Computed values

| formula | case | method | remark | d_min(Al-W) [Å] | q_Bader(Al solute) [e] | Δδn (normal expansion, relative to clean GB) [Å] |
|---|---|---|---|---|---|---|
| Al at the Σ3 (111)[11̄0] STGB of W (bcc) | W-site substitution, solute areal density 5.75 nm⁻² | r2SCAN | the solute changed the boundary's structure | 2.45 | 1.68 | -0.27 |